Calculated properties

LaC8 in P6/mmm, No. 191 by MACE-MPA-0 (machine-learned potential) -> elastic constant C44 15.49 GPa, Poisson's ratio (Hill average) 0.312
MgCo4Ge6 in I-42m, No. 121, (001) slab, 12.9 Å slab by HISS -> computed band gap 0.0 eV